Within rev-vdW-DF2, the Ni_n cluster (n = 6) on a clean wurtzite ZnO(10-10) slab (without surface reaction) (remark: the same calculation in r2SCAN+rVV10 missed its lab check) is found to have an energy of the heaped or upright form less the flat-lying form of -0.12 eV.
Within rev-vdW-DF2 on r2SCAN+rVV10 geometries, one Sr atom on free-standing pristine monolayer 1T-SnS2 (remark: the same calculation in r2SCAN+rVV10 missed its lab check; may not be converged; at its deepest site an atom of Sn is displaced; a lower state that displaces an atom of the sheet isn't counted) is found to have a binding energy (at its deepest site, against the free atom, positive if bound) of 3.67 eV.
Within DFT (PBEsol), the band of the N-H stretch of weakly hydrogen-bonded NH bonded to two Si (2 modes per cell) at the reacting site after the step N-H* + N-Hf(NH2)3* → (N)2Hf(NH2)2* + NH3 (earlier: HfCl4 binds at N-H and loses Cl as HCl, then NH3 replaces the grafted group's Cl with NH2, releasing HCl (three times)) on β-Si3N4(0001) with 6.0 NH2 and 6.0 NH per nm² (1.5 nm² cell) (remark: such values missed their lab check in r2SCAN+rVV10; the product may have lower forms) is found to have a harmonic wavenumber (intensity-weighted mean) of 3280 cm-1.
EtOH adsorbed on hydroxylated MgO(111), with 13.1 bridging OH per nm² (intact molecule, surface coverage 1.09 nm^-2) was studied in r2SCAN+rVV10, where its shortest hydrogen bond (O-H···O, from the adsorbate's H to the acceptor) equals 1.72 Å, its largest change in O-H bond length on adsorption equals 0.033 Å, its largest change in C-C bond length on adsorption equals 0.011 Å and its largest change in C-O bond length on adsorption equals -0.011 Å.
A Zn atom (with a share of the trapped electrons; neighbours O at 1.96, 2.02 and 2.10 Å; nearest metal Zn at 2.48 Å; 1.66 Å from the defect) at an O vacancy with one H 2.6 Å away (charge -1; as H on metal; the missing O was bonded to 1 Ga and 3 Zn; the metals nearest to the vacant site are Ga at 1.5 Å, Zn at 1.7 Å, Zn at 1.8 Å, Zn at 3.0 Å and Ga at 3.3 Å) in amorphous In-Ga-Zn oxide (In:Ga:Zn = 1:3:2) was studied in HSE06 on r2SCAN geometries (remark: such values missed their lab check; a learned potential made the glass; metals trap two of the electrons, and in HSE06 such forms are almost never as stable as charge +1; the sign means little, as η is near 1), where its quadrupole coupling C_Q of ⁶⁷Zn equals 16.0 MHz and its field-gradient asymmetry η equals 0.91.
initially bare tetragonal SrTiO3(001), TiO2-ended, after replacing 0.8 O per nm² by 2 Br each (1.21 nm² cell) was studied in HSE06//r2SCAN+rVV10, where its shift of the vacuum level from the unmodified surface (against the potential deep in the slab) equals 0.92 eV.
Within r2SCAN meta-GGA, a Zn atom (bonded to 4 O at 1.96 to 2.05 Å) in In-Zn-O in the amorphous phase (In:Zn at. ratio 1:2) (pristine, quenched model 5) (remark: such values missed their lab check; a learned potential made the glass) is found to have a quadrupole coupling C_Q of ⁶⁷Zn of -17.1 MHz and a field-gradient asymmetry η of 0.47.
Within HSE06 (relaxed in HSE06), a-In-Mg-O (In:Mg = 5:1) containing an H_i defect (remark: a learned potential made the glass; probably too shallow; leaves out levels buried in the valence band) is found to have a standard deviation over sites of the filled Kohn-Sham level of H (charge -1) of 0.19 eV.
Within B3LYP-D4/C-PCM with no outer waters, aqueous-phase [Hf(H2PO4)2(H2O)6]2+ (dodecahedral, singlet, ligand bound by 2 phosphoryl O, protonated at phosphoryl O ×4; ligand, in any protonation state: phosphate) is found to have a O-H bond length of the most positive H of 0.972 Å, a zero-point energy of 600.9 kJ/mol and a coordination number of Hf of 8.
Within DD-PBE0 on HSE06 geometries, a Li dopant on an Al site paired with a Be dopant on an Al site in aluminium nitride (AlN) (Q = -1, S = 1, ~C1) is found to have a net spin on all the Al atoms of 0.01 electrons, a net spin on all the Be atoms of -0.01 electrons, a net spin on all the Li atoms of 0.07 electrons and a net spin on all the N atoms of 1.92 electrons.
A F interstitial paired with a P dopant on a N site in gallium mononitride (GaN) (charge +3, C1 symmetry, local vibrational mode: the 2nd highest of 5, in a phonon gap) was studied in HSE06 at r2SCAN's lattice (remark: its lab check passed, but had no case like this; the structure may be metastable in r2SCAN), where its harmonic wavenumber equals 481 cm-1.
Within LAK ΔSCF on r2SCAN geometries, an In atom (neighbours O at 2.13, 2.14, 2.15, 2.19, 2.25 and 2.41 Å; nearest metal Ga at 3.15 Å; 2.79 Å from the defect) at interstitial H (charge +1; as a hydroxyl; nearest metals Ga at 2.5 Å, In at 2.6 Å, Zn at 2.7 Å, In at 2.8 Å and Ga at 2.8 Å) in amorphous InGaZnO_x (In/Ga/Zn molar ratio 2/3/1) (remark: not checked against measurements; a learned potential made the glass; without the cell's charged background, about 0.2 eV higher per unit of positive charge) is found to have a core-level In 3d binding-energy shift (relative to its element's mean in the defect-free film) of 0.16 eV.
An O atom (bonded to 4 In; 3.88 Å from the defect) at an O vacancy holding two H (charge 0; as two H on metals; the missing O was bonded to 3 In; nearest metals In at 1.8 Å, In at 2.2 Å, In at 2.3 Å, In at 3.1 Å and In at 3.3 Å) in In-Zn-O in the amorphous phase (In:Zn at. ratio 5:1) was studied in LAK on r2SCAN geometries (remark: such values missed their lab check; a learned potential made the glass; includes a lasting rearrangement of the glass), where its quadrupole coupling C_Q of ¹⁷O equals 2.35 MHz.
Within r2SCAN ΔSCF on HSE06 geometries, a Ga atom (bonded to 5 O at 1.85 to 2.09 Å; 2.2 Å from the defect's centre; 3.2 Å into the amorphous InGaZnO4 from the interface) at interstitial H (charge +1; 1.0 Å into the amorphous InGaZnO4 from the interface) in a stack of amorphous HfO2 film on amorphous InGaZnO4 (remark: atoms' shifts narrowly missed their lab check; one small model of the interface) is found to have a core-level Ga 2p binding-energy shift (relative to the mean line inside the amorphous InGaZnO4 without the defect) of 0.13 eV.
Within HSE06 hybrid DFT, a Si interstitial in 4H-carborundum (4H polytype, charge +1, spin 1/2, about C1 symmetry, nucleus: C with 4 Si at 1.82 to 1.89 Å, 3.71 Å from the atom with the most spin) (remark: this charge is never the stable one; probably depends on the cell's size; sensitive to the k-mesh) is found to have an isotropic ¹³C hyperfine coupling a of 42.8 MHz, an axial ¹³C hyperfine coupling b (A∥ = a + 2b) of 0.40 MHz, a net spin on the atom (in its Voronoi cell) of 0.011 electrons, a net s spin on the atom (in its PAW sphere) of 0.005 electrons and a net p spin on the atom (in its PAW sphere) of -0.002 electrons.
Within r2SCAN-D4/SMD//B3LYP-D4, peroxyacetic acid/HF oxidation of the Ge-Ge bond in GeH(GeH3)(OH)-GeH3, a cluster model of germanium, in water (3 extra explicit H2O, preassociated etchant at 1 mol/L, multistep oxidation) (remark: this method missed its lab check; the change with temperature is unreliable; B3LYP-D4 and ωB97M-V disagree, so the saddle may be misplaced; ωB97M-V's barriers for Ge and SiGe are far above those from measured etch rates) is found to have a log10 of the Eyring rate per bond in s⁻¹ (80 °C, 1 mol/L of preassociated etchant) of 2.7.
Cu on In's site in zinc-blende InP (space group F-43m) was studied in r2SCAN+rVV10 with HSE06 band edges (remark: less sure for a partly filled d or f shell; this method missed its lab check), where its transition level above valence band (-1/-2) equals 0.80 eV and its transition level below conduction band (-1/-2) equals 0.62 eV.
Within HSE06 ΔSCF on r2SCAN geometries, a Ga atom (neighbours O at 1.81, 1.82, 1.86 and 1.89 Å; nearest metal Zn at 2.92 Å; 2.44 Å from the defect) at interstitial H (charge +1; as a hydroxyl; nearest metals Ga at 2.4 Å, In at 2.7 Å, Ga at 3.0 Å, Zn at 3.1 Å and Ga at 3.4 Å) in amorphous In-Ga-Zn oxide (In:Ga:Zn = 1:4:1) (remark: not checked against measurements; a learned potential made the glass; without the cell's charged background, about 0.2 eV higher per unit of positive charge) is found to have a core-level Ga 2p binding-energy shift (relative to its element's mean in the defect-free film) of 0.09 eV.
The W-O pair (W on Al's site and interstitial O) in CuAl2 (space group I4/mcm) (θ phase structure, 96-site supercell) was studied in PBEsol on rescaled r2SCAN geometries (remark: not checked against measurements; the interaction reaches far, so further shells and periodic images may matter), where its binding energy (of the most stable configuration found, positive if they attract) equals 0.164 eV.
the pre-reaction complex of the gas-phase protolysis AlCl3 + CH3SH → Al(CH3S)Cl2 + HCl (multiplicity: singlet) was studied in ωB97X-D3(BJ), where its Al-Cl distance (bond that the reaction breaks) equals 2.11 Å, its Al-Cl Mayer bond order (bond that the reaction breaks) equals 1.14, its H-S distance (bond that the reaction breaks) equals 1.34 Å, its H-S Mayer bond order (bond that the reaction breaks) equals 0.94, its Al-S distance (bond that the reaction forms) equals 2.39 Å and its Al-S Mayer bond order (bond that the reaction forms) equals 0.60.
interstitial H in amorphous In-Hf-Zn oxide (In:Hf:Zn = 3:1:2) (145-atom sample no. 6) was studied in DD-PBE0 (remark: a learned potential made the glass; not checked against measurements), where its transition level below conduction band (+1/-1, between each charge's most stable site, counting only the hydride at -1) equals -0.48 eV and its transition level below conduction band (+1/-1, between each charge's most stable site) equals 0.11 eV.
Zn/Hf co-substituted wurtzite GaN with cation-site fractions of 8.33% Zn and 8.33% Hf ((0001)-oriented film at 0% epitaxial strain, biaxial, one Ga40Zn4Hf4N48 special quasirandom structure, uniform switching through the hexagonal layered (h-BN-type) phase) was studied in DFT (PBEsol) (remark: not checked against measurements), where its switching barrier equals 428.4 meV per formula unit, its energy of the reversed state relative to the start, with the dopants left in place equals 0.7 meV per formula unit and its spontaneous polarization (half the charge switched along c) equals 127.4 μC/cm².
The etch step ClF3(g) → ClF2 (on 1 Al and 1 O) + F (on 1 Al) (ClF3 breaking its Cl-F bond) on adsorbate-free amorphous Al2O3 (A_cell = 1.11 nm²) was studied in r2SCAN+rVV10 (remark: one patch of a glass that a learned potential made), where its zero-point correction to the adsorption energy before reaction equals 0.04 eV.
monoclinic ZrO2, space group P21/c, with Ca on 6.25% and Mo on 6.25% of cation sites (zero external stress, random alloy modelled by one Zr28Ca2Mo2O64 SQS) was studied in DFT-LDA, where its mean static permittivity (at fixed strain) equals 21.1, its lowest principal static permittivity (at fixed strain) equals 17.0, its middle principal static permittivity (at fixed strain) equals 22.3 and its highest principal static permittivity (at fixed strain) equals 23.9.